Calculated properties

compound & space group & case & experiment & functional & result \\
\hline
lithium niobium molybdenum boride (LiNbMoB$_{6}$) & R3m & - & - & r2SCAN & density 5.56 g/cm³; signed distance to the hull of all other phases (positive above) 9 meV atom⁻¹; E$_{coh}$ 6.24 eV per atom; electronic DOS g(E$_{F}$) 0.07 per eV per atom \\
intermetallic YV$_{5}$Co$_{3}$ & Pmmm & - & - & r2SCAN & total magnetic moment per atom 0.1 Bohr magnetons per atom \\
V$_{3}$As$_{2}$Se$_{3}$ & P1 & - & - & HSE06+D3 & total magnetic moment per atom 0.0 Bohr magnetons per atom \\
iron boride (FeB$_{2}$) & P2$_{1}$/m & - & - & r2SCAN & formation energy from the elements -0.1 eV per atom \\
tungsten silicide (W$_{4}$Si$_{3}$) & I-43d & (321) slab & - & r2SCAN & surface energy γ 2.2 J/m2 \\
Na4Mn2Sc3RhO10 & P3m1 & - & - & HSE06 & average volume per atom 12 Å^3/atom \\
sodium vanadium oxide (NaV$_{3}$O$_{6}$) & P2$_{1}$/c & - & - & HSE06 & calculated VBM–CBM gap 0.9 eV \\
intermetallic La$_{2}$Pd$_{3}$Pb$_{5}$ & Cmc2$_{1}$ & - & - & PBEsol+DMFT at 600 K with a fixed double counting & spectral weight on magnetic ions normalised to the total at the poorer edge of the DMFT energy gap, assigned 0 if there is no gap or a broad band sets it 0.00 % \\
Mg3NiAlMo6N12 & P312 & - & - & r2SCAN & shear modulus 182 GPa; Young modulus 444 GPa \\
titanium osmium oxide (Ti$_{2}$OsO$_{6}$) & Pmn2$_{1}$ & - & - & r2SCAN+U, by a search for non-collinear orders & net magnetic moment (non-collinear calculation) 0.00 μB per formula unit \\
beryllium phosphide (Be$_{3}$P$_{2}$) & P-42$_{1}$m & - & - & r2SCAN & formation energy from the elements -0.3 eV per atom \\
LiBa$_{3}$Sc$_{2}$InAs$_{2}$O$_{5}$ & I-4m2 & - & - & r2SCAN & total magnetic moment per atom 0.0 Bohr magnetons per atom \\
cesium magnesium germanide (Cs$_{2}$MgGe$_{4}$) & Pccn & - & - & r2SCAN & average volume per atom 39 Å^3/atom \\
LaNdAcMnPO$_{3}$Te & P4/nmm & - & - & HSE06 & density 6.80 g/cm³; signed distance to the hull of all other phases (positive above) 5 meV atom⁻¹ \\
BaPbZr2O6 & R3 & ion: O, by: vacancy, directions: 1 & - & r2SCAN (on a learned potential's structures, which DFT didn't relax again where its forces were small, with any size correction from that potential's own relaxations) & migration energy for vacancy-mediated O diffusion along the most favorable pathway 0.57 eV \\
indium vanadium oxide (InVO$_{4}$) & P2$_{1}$/c & - & - & r2SCAN & formation energy from the elements -2.2 eV per atom \\
yttrium cadmium titanium sulfide (Y$_{2}$CdTi$_{2}$S$_{7}$) & C2/m & - & - & PBEsol & density 4.43 g/cm³; signed distance to the hull of all other phases (positive above) 121 meV atom⁻¹; electronic DOS g(E$_{F}$) 0.36 per eV per atom \\
niobium rhodium boride (Nb$_{5}$Rh$_{4}$B$_{6}$) & Cc & - & - & r2SCAN & total magnetic moment per atom 0.0 Bohr magnetons per atom \\
TeS$_{2}$ & C2 & - & - & r2SCAN+rVV10 & bulk elastic modulus 19 GPa \\
barium germanide (Ba$_{2}$Ge) & Fm-3m & - & - & r2SCAN & shear modulus 12 GPa; Young modulus 30 GPa \\
manganese oxide (MnO) & R-3m & - & MnO (Fm-3m): ordered moment 4.58 μB (for Mn) & r2SCAN+U & site magnetic moment (max.) 4.24 Bohr magnetons; J$_{s}$ 0.00 T; ferromagnetic stabilization energy relative to the lowest competing magnetic order -89 meV per magnetic atom \\
ruthenium carbide (Ru$_{4}$C) & Cmmm & - & - & r2SCAN & formation energy from the elements 0.2 eV per atom \\
hafnium silicide (Hf$_{7}$Si) & P2$_{1}$/m & - & - & r2SCAN & formation energy from the elements -0.2 eV per atom \\
hafnium nickel nitride (Hf$_{2}$Ni$_{5}$N) & Pmma & - & - & r2SCAN & site magnetic moment (max.) 0.53 Bohr magnetons; J$_{s}$ 0.00 T; unsigned degree of spin polarisation at E$_{F}$ 0.00 %; ferromagnetic stabilization energy relative to the lowest competing magnetic order -6 meV per magnetic atom \\